intermediate of the gas-phase reaction Ru(cyclo[CHCHCHCHN])(EtCp) + Si(NH2)4 → Ru(EtCp)(NH2) + Si(NH2)3(cyclo[NCHCHCHCH]), singlet, whose only reacting bonds are the old Si-N and the new Ru-N; second reactant: a molecular model of an amino group; surface modeled: silicon nitride by ωB97X-D3(BJ) -> distance between the Ru and N atoms whose bond is broken in the reaction 3.07 Å, Ru-N Mayer bond order (bond broken by the reaction) 0.06, distance between the Si and N atoms whose bond is broken in the reaction 1.79 Å, Si-N Mayer bond order (bond broken by the reaction) 0.96, r_Ru–N (bond formed during the reaction) 2.22 Å, Ru-N Mayer bond order (bond formed by the reaction) 0.40
restructured amorphous Al2O3 bearing OH groups, of which 0.9 per nm² have been replaced with bromine, surface unit cell of 1.11 nm² by r2SCAN+rVV10 (remark: one patch of a glass that a learned potential made) -> change in vacuum level on surface modification, aligned to the potential in the slab interior 0.34 eV
bare monoclinic HfO2(001) substrate, ordered monolayer of the amine C4H11N (R-NH2 → RNH2*, R = butyl), Γ = 2.53 molecules nm⁻², 2/cell by rev-vdW-DF2 (remark: not checked against measurements; includes a rearrangement of the surface) -> SAM formation energy per molecule vs the unfunctionalized surface and gas-phase precursor (negative if exothermic) -2.06 eV, ΔE_rxn per unit area (vs uncoated surface + gas, negative if exothermic) -5.2 eV/nm²
β-Si3N4(0001) with surface group densities of 6.0 nm⁻² (OH) and 6.0 nm⁻² (NH), reaction O-H* + MoO2Cl2 → O-MoO2Cl* + HCl at a full inhibitor layer of bis(dimethylamino)dimethylsilane (bound by SiMe2(NMe2)2 + H* → SiC4H12N* + C2H7N; 2.0 per nm²), less one molecule per cell,, 1.50 nm² surface unit cell by r2SCAN+rVV10 (remark: not checked against measurements; the slab has a lower form) -> ΔE‡ relative to the separated reactants 0.10 eV, activation energy from the adsorbed state 1.03 eV, ΔEr for forming the adsorbed products from the non-interacting reactants -0.59 eV, reaction energy between isolated reactants and isolated products -0.05 eV
bare a-InGaZnO4 surface, surface Zn atom (bonded to 3 O, and to Cl of the adsorbate; 1.6 Å below the adsorbate-free surface's top heavy atom) beside intact adsorbed AlMe2Cl, at a coverage of 0.86/nm² by PBEsol ΔSCF on r2SCAN+rVV10 geometries (remark: its lab check passed, but had no case like this; one small patch, and a learned potential made the glass; at best metastable, as a reacted form is lower) -> ΔBE(Zn 2p3/2) vs. the substrate peak 0.37 eV
(OH + H)/Si(100)-(2×1) (one pair per dimer, all OH on one side of the row), surface O atom (bonded to Si, and to Si of the adsorbate; level with the adsorbate-free surface's top heavy atom) beside the adsorbed product of the step O-H* + SiMe3(NMe2) → O-SiMe3* + HNMe2, at a coverage of 0.85/nm² by PBEsol ΔSCF on r2SCAN+rVV10 geometries (remark: its lab check passed, but had no case like this; the product may have lower forms) -> O 1s core-level binding energy (CLBE, from the surface's pre-adsorption vacuum level, aligned to one measured peak) 535.77 eV
MoO2(CH3)I adsorbed on Mo(110) by rev-vdW-DF2 -> shortest bond from adsorbate Mo to surface Mo 2.44 Å, nearest-neighbour C_ads–Mo_surf distance 2.31 Å, nearest-neighbour H_ads–Mo_surf distance 2.15 Å, nearest-neighbour I_ads–Mo_surf distance 2.92 Å, nearest-neighbour O_ads–Mo_surf distance 2.06 Å, length of the Mo–C bond in the adsorbed state 2.45 Å
4H-SiC(0001) with a single hydrogen atom chemisorbed on each first-layer Si atom, etch step (*C)3SiH + HF(g) + H2O(g) → (*C)3SiF + H2(g) + H2O(g) (HF replacing H, with H2O as the proton's relay), 0.98 nm² supercell by HSE06-D3(BJ)//r2SCAN+rVV10 with a CCSD(T) cluster correction (remark: r2SCAN+rVV10 missed its lab check on barriers; on the hexagonally stacked one of this polytype's two terraces) -> activation barrier relative to the adsorbed reactants 1.67 eV, saddle-point energy relative to the separated-reactant asymptote 1.10 eV, reverse barrier height measured from the adsorbed product state 2.62 eV
gaseous RuMe(CO), name: carbonyl(methyl)ruthenium by ωB97X-D3(BJ) -> length of the shortest bond between central Ru and ligand C 1.787 Å, longest Ru(center)–C(ligand) distance 2.015 Å, θ_C-Ru-C 94 degrees
zinc-blende indium phosphide, O(i), zero net charge by PBEsol (partly with r2SCAN force constants) + T-matrix and Boltzmann transport (remark: the same calculation in r2SCAN missed its lab check; rough, as an atom is too loosely held to be harmonic) -> threshold defect concentration (10% decrease in lattice thermal conductivity κ_lat, 300 K) 2.8e+18 per cm³, threshold defect concentration (50% decrease in lattice thermal conductivity κ_lat, 300 K) 5.1e+19 per cm³
anatase titanium dioxide in I41/amd, Ag(Ti) by HSE06 hybrid DFT (remark: less sure for a partly filled d or f shell; a charge may not be stable; the host's gap is unsure) -> triple donor level (3+/2+) above Ev 0.00 eV, triple donor level (3+/2+) below Ec 3.68 eV
wurtzite AlN co-doped with Mg (25% of cation sites) and Ta (12.5% of cation sites), (0001)-oriented film at -1% biaxial strain, single Al30Mg12Ta6N48 special quasirandom structure by GGA-PBEsol (remark: not checked against measurements) -> ε11^S (static, ⊥ c) 9.37, static dielectric tensor component ε33 at fixed strain 11.68
GaN in P63mc, wurtzite structure, in compression along [2-1-10], other stresses relaxed by r2SCAN meta-GGA (remark: past the first instability in r2SCAN) -> energy increase ΔE over the unstrained state at 26.8% compressive strain 1324.5 meV/atom, energy increase ΔE over the unstrained state at 27.4% compressive strain 1400.6 meV/atom
clean TiN (100) facet, reaction [C4H9S]* + Mo(MeCp)(CO)2(NO) → [C4H9S]Mo(MeCp)(CO)(NO)* + CO (Mo(MeCp)(CO)2(NO) = dicarbonyl(methylcyclopentadienyl)(nitrosyl)molybdenum) at a full inhibitor layer of butanethiol (bound by BuSH → C4H9S* + ½ H2; 5.6 per nm²), lateral cell area 1.78 nm², under 10 Pa of gas by transition-state theory on r2SCAN+rVV10 (remark: not checked against measurements; from a constrained structure, not a true saddle; the final products' energy is unknown; the reference layer relaxed to a lower form; with estimated vibrations) -> common logarithm of the net per-site reaction rate in s⁻¹ at 150 °C, competition from other reactions ignored -48.6, common logarithm of the net per-site reaction rate in s⁻¹ at 250 °C, competition from other reactions ignored -40.0, common logarithm of the net per-site reaction rate in s⁻¹ at 350 °C, competition from other reactions ignored -34.1
wurtzite GaN doped with Ca on 12.5% of cation sites and charge-compensated by vacancies on 4.17% of the N sites, fully relaxed, single Ga42Ca6N46 SQS by r2SCAN+rVV10 (remark: not checked against measurements; the gap is narrow, which makes responses unsure) -> ε11^S (static, ⊥ c) 11.52, static dielectric tensor component ε33 at fixed strain 14.78
the gas-phase dissociation MgCl(OiPr) → Mg(OiPr) + Cl by B2GP-PLYP-D3(BJ)//ωB97X-D3(BJ) (remark: not checked against measurements) -> bond dissociation energy D_0 4.71 eV